First-principles data

Task: estimate the r²SCAN result for an O atom (bonded to 2 In and 1 Ga; 3.81 Å from the defect) at an O vacancy (charge 0; the missing O was bonded to 3 In and 1 Ga; nearest metals Ga at 1.7 Å, In at 2.2 Å, In at 2.5 Å, In at 2.6 Å and Zn at 3.1 Å) in amorphous In-Ga-Zn-O (In:Ga:Zn = 1:3:2) (remark: not checked against measurements; a learned potential made the glass; with the core hole its sign may differ).
Answer: initial-state O 1s core-level binding energy shift relative to the O average in the defect-free film 0.02 eV and initial-state ΔBE(O 1s) vs. the same atom without the defect 0.04 eV